Simulation summary

Within SevenNet-l3i5+D3(BJ) (machine-learned potential), Ti3SiO8 in P3m1, no. 156 (remark: doubtful: the cell and its end members may not have kept one structure) is found to have an energy of mixing from SiO2 and TiO2 in the P63/mmc structure of 9.812 meV/atom.